Computed values

P occupying a Ru site at the coincidence-site-lattice Σ7 (321)[1̄11] symmetric tilt boundary in CsCl-type RuAl, most favorable segregation site, 1 solute per 1.00 nm²; DFT (r2SCAN); shortest P-Ru distance from the solute 2.48 Å; shortest P-Al distance from the solute 2.51 Å; Bader charge of the P solute -1.31 e; Voronoi volume of the P solute 13.3 Å³